Simulation summary

Crystal	Space group	Case	Theory	Remark	Result
interstitial C at the Σ5 (310)[001] symmetric tilt grain boundary in bcc Mo	-	areal density of 1 C per 0.31 nm² of interface, extension normal to the interface at 0 K, in-plane cell vectors frozen, 52-site bicrystal, minimum width 5.2 Å, interfaces 13 Å apart, strain relative to the C-free bicrystal length, tensile stress positive	DFT (PBEsol)	-	normal stress (at 13.5% strain) 31.1 GPa; normal stress (at 15% strain) 30.3 GPa
amorphous In-Ga-Zn oxide (In:Ga:Zn = 1:4:1)	-	Zn atom (bonded to 4 O; 3.37 Å from the defect) at interstitial H (charge +1; as a hydroxyl; nearest metals Ga at 2.4 Å, Zn at 2.5 Å, In at 2.6 Å, In at 2.8 Å and Zn at 3.4 Å)	LAK on r²SCAN geometries	such values missed their lab check; a learned potential made the glass	quadrupole coupling C_Q of ⁶⁷Zn 30.7 MHz
GaSb (gallium antimonide)	F-43m	gallium recoil atom, one simulation of a primary knock-on atom with 4 bonds to antimony, 0 K cell of 144 atoms, launched with 6.31 eV roughly 3° off [-1-1-1] and 68° from head-on toward a bonded neighbor, launch line passing 2.3 Å from the antimony atom 4.5 Å ahead	r²SCAN molecular dynamics	-	potential energy over the perfect crystal's (at 650.3 fs) 4.66 eV
surface dissociation of Al(C2H5)2(acac)* into Al(C2H5)2* and acac* on Al-terminated NiAl(100)	-	acac: acetylacetonate	rev-vdW-DF2	this method puts whole depositions too far uphill	reaction energy (each species adsorbed separately) 0.14 eV
Sc interstitial in hydrogenated amorphous silicon nitride (a-SiN:H, 20 at.% H)	-	in charge state +1, mean value across supercells	PBEsol on r²SCAN geometries	not checked against measurements; the glass is a bond-switching model; a lower path may be missing; the guest binds to a flaw of the glass in some cells	barrier to migrate 10 Å from its lowest site 3.40 eV
clean (001) face of TiSi2 in the C54 structure	-	Ga atom (bonded to Si of the surface) of reacted GaCl3 (split into Ga (on Si) and 3 × Cl (on Ti)), adsorbed at an areal density of 0.64/nm²	RPBE ΔSCF on r²SCAN+rVV10 geometries	its lab check passed, but had no case like this; the thin slab distorts; the surface is metastable, as it has a lower form; its calibration, in a metal, may not carry over; other products may be lower	core-level Ga 2p3/2 binding energy (from the Fermi level, calibrated to one measured line) 1117.12 eV
single Bi adatom on monolayer WSe2	-	-	transition-state theory on HSE06//r²SCAN+rVV10 with r²SCAN+rVV10's prefactor	the same calculation in r2SCAN+rVV10 missed its lab check on barriers; only a scale, as the barrier is under 3 kT	rate per path of hopping in the easiest direction (25 °C) 2.5e+11 s⁻¹; rate per path of hopping in the easiest direction (100 °C) 2.6e+11 s⁻¹; rate per path of hopping in the easiest direction (250 °C) 2.7e+11 s⁻¹; rate per path of hopping in the easiest direction (400 °C) 2.8e+11 s⁻¹
chlorine grain boundary diffusion in fcc iridium at the Σ9 (221)[1-10] symmetric tilt GB	-	-	DFT (r2SCAN)	this method missed its lab check	segregation energy from its most stable site in bulk Ir (negative if bound) -1.66 eV
an extra Mg atom in amorphous Na2Si2O5	-	Fermi level at mid-gap	DD-PBE0 on r²SCAN geometries	not checked against measurements; a learned potential made the glass	most stable charge state 2 e
H-saturated diamond(110)	-	reaction H(g) + H* → H2(g) (abstraction by a radical) at a surface C atom, 1.07 nm² slab cell	rev-vdW-DF2//r²SCAN+rVV10	not checked against measurements	adsorption energy before reaction (negative if bound) -0.15 eV; reaction energy (from the separated reactants to the separated products) -0.52 eV; reaction energy (from the separated reactants to the adsorbed products, before desorption) -0.61 eV; desorption energy of the gaseous product 0.09 eV
wurtzite AlN	P63mc	Ge on Al's site next to a vacancy of N, net spin 1 μB at charge +1 and 0 μB at charge 0	HISS	-	mass-weighted displacement ΔQ between the charge states (+1/0) 1.72 amu^½ Å; largest displacement of an atom between the charge states (+1/0) 0.15 Å
one Al adatom on strained Pt(111) (ε_xx = ε_yy = +1.5%)	-	-	DFT (PBEsol)	-	distance to the nearest Pt atom (at the easiest hop's saddle) 2.33 Å; height above the clean surface's outermost atom (at the easiest hop's saddle) 1.71 Å; Bader charge (at the easiest hop's saddle) 1.42 e; magnitude of its Hirshfeld spin moment (at the easiest hop's saddle) 0.00 μB
rutile germania	-	interstitial vanadium diffusion, path: the lowest for long-range travel along one line, charge +2	DFT (r2SCAN)	the supercell may bias an open shell's anisotropy; not checked against measurements	lowest principal value of the saddle's elastic dipole less the ground state's orientation average (positive if it expands the crystal) -3.3 eV; middle principal value of the saddle's elastic dipole less the ground state's orientation average (positive if it expands the crystal) 2.3 eV; highest principal value of the saddle's elastic dipole less the ground state's orientation average (positive if it expands the crystal) 11.3 eV
silanol-terminated SiO2 (α-cristobalite, (101) face) with 4.9 single ≡Si–OH sites per nm²	-	Sb atom (in HIOSb; bonded to O and I, and to O of the surface) of the adsorbed product of the step O-SbI2* + H2O → O-SbI(OH)* + HI (earlier: SbI3 binds at O-H and loses I as HI), adsorbed at an areal density of 0.61/nm²	r²SCAN on r²SCAN+rVV10 geometries	the product may have lower forms	Bader charge of Sb (ground state) 1.71 e
ZnO (zinc(II) oxide)	-	interstitial Mg, q = +2, defect density 1×10²⁰ cm⁻³, without phonon-carrier scattering, orientational average	r²SCAN + T-matrix and Boltzmann transport	this method missed its lab check on dopants that give free carriers; the defect's scattering is probably a little low; rough, as an atom is too loosely held to be harmonic	lattice thermal conductivity at 200 K 35.7 W/(m K); lattice thermal conductivity at 400 K 20.8 W/(m K); lattice thermal conductivity at 600 K 14.4 W/(m K)
a shorted capacitor of wurtzite Al0.86B0.14N (0001) between Pt(111) electrodes	-	8 cation planes thick, ordered alloy with zigzag chains of the rarer cation, fcc Pt strained to fit the film, abrupt single-domain model	LDA on r²SCAN+rVV10 geometries	the same calculation in r2SCAN+rVV10 missed its lab check; an electrode reconstructed; includes any change in the interface's bonding	change in the electron barrier on polarization switching (pointing away from the electrode minus toward it) 0.06 eV